{"formula": "TaAu2Cu", "case": "(110) film, about 8 Å thick", "xc": "HISS+SOC", "WF [eV]": 4.6}
{"formula": "Heusler TiCo₂Si", "case": "(110) surface, film 6.0 angstroms in thickness", "xc": "vdW-DF2", "WF [eV]": 4.6}
{"formula": "Ta₂WMoC₄", "sg": "#156", "case": "(112̄0) surface, film 5.9 angstroms in thickness", "xc": "DFT (r2SCAN)", "WF [eV]": 4.3}
{"formula": "Ru₅Pt", "sg": "#187", "case": "(112̄0) surface, film 4.1 angstroms in thickness", "xc": "DFT (LDA)", "WF [eV]": 4.7}
{"formula": "Zr₂NiP₂", "sg": "#194", "case": "(112̄0) surface, film 3.7 angstroms in thickness", "xc": "r2SCAN+rVV10", "WF [eV]": 4.1}
{"formula": "B19 MoRh", "case": "(001) surface, film 19.1 angstroms in thickness", "xc": "DFT-PBEsol", "WF [eV]": 4.9}
{"formula": "CoNiTe₄", "sg": "#12", "case": "(010) surface, film 5.7 angstroms in thickness", "xc": "DFT-PBEsol", "WF [eV]": 4.8}
{"formula": "Sr2MnTeO6", "sg": "I4/m", "case": "(100) surface, 8.4 Å film", "xc": "r2SCAN+rVV10", "remark": "not the ground state", "WF [eV]": 5.1}
{"formula": "AuSn4", "case": "(010) film, about 12 Å thick, with Ge for the outermost Sn", "xc": "DFT (LDA)", "WF [eV]": 4.5}
{"formula": "TiRu6Si5", "sg": "Cmmm", "case": "(010) surface, 18.7 Å film", "xc": "DFT-PBEsol", "WF [eV]": 5.0}
{"formula": "AgTeI", "sg": "#12", "case": "(010) surface, film 8.4 angstroms in thickness", "xc": "HISS+SOC", "WF [eV]": 5.6}
{"formula": "TiVO₄", "sg": "#20", "case": "(110) surface, film 9.2 angstroms in thickness", "xc": "WC", "WF [eV]": 5.0}
{"formula": "HfTiV₂Se₈", "sg": "#12", "case": "freestanding sheet, 1L", "xc": "vdW-DF-cx", "WF [eV]": 5.6}
{"formula": "Ba2PdGe", "case": "(11-20) film, about 9 Å thick (on the ordered crystal's own axes), with Au for the outermost Pd", "xc": "vdW-DF-cx", "WF [eV]": 2.0}
{"formula": "Hf₂IrSi₂", "sg": "#71", "case": "(100) surface, film 5.6 angstroms in thickness", "xc": "DFT-PBEsol", "WF [eV]": 4.4}
{"formula": "Sc2CuGa2", "sg": "P4/mbm", "case": "(100) surface, 6.4 Å film", "xc": "DFT (r2SCAN)", "WF [eV]": 3.4}